First-principles data

r2SCAN meta-GGA run on SnAl₂O₅ in P2/m, no. 10 finished: volumetric mass density = 4.80 g/cm³, formation energy with respect to competing phases = 47 meV per atom, crystal binding energy relative to isolated atoms = 5.80 eV per atom